1. subsurface interstitial C under the Mo(100) surface, 1.3 C atoms/nm², most stable site 2.15 to 4.3 Å deep: r²SCAN+rVV10 on rescaled rev-vdW-DF2 geometries (remark: the same calculation in rev-vdW-DF2 missed its lab check on pure metals) C incorporation energy referenced to gaseous CH4 minus 2 H2 (negative means exothermic) 2.31 eV, energy referenced to carbon adsorbed on the surface 2.40 eV
2. chlorine interstitial in the subsurface region of Ru(10-11), Cl coverage of 1.5 atoms/nm², most favorable site 2.15 to 4.3 Å beneath the surface: BEEF-vdW on rescaled rev-vdW-DF2 geometries (remark: the same calculation in rev-vdW-DF2 missed its lab check on pure metals; metastable, as a structure with a displaced host atom lies over 1 eV lower) E_abs of Cl (gas ref. HCl − 0.5 H2, exothermic negative) 7.09 eV, energy referenced to chlorine adsorbed on the surface 8.69 eV